Simulation summary

crystal	symmetry	method	volume [Å³ per atom]
Hf$_4$TaNb$_3$N$_4$	I4mm	MACE-MPA-0 (machine-learned potential)	13.9
In$_3$GaAl$_2$P$_6$	C222	DFT (r2SCAN)	22.9
CoCuO$_3$	R$\bar{3}$	DFT (PBEsol)	8.9
Ta2Ru3Rh3	Pm	hybrid DFT (HSE06)	14.3
Ti$_8$In	I4/mmm	DFT (PBEsol)	17.1
CsTiTe$_2$	C2/c	SevenNet-0 (machine-learned potential)	43.8
K2MgGeS4	C2	hybrid DFT (HSE06)	26.7
MgYAu$_2$	P4/mmm	DFT-LDA	19.3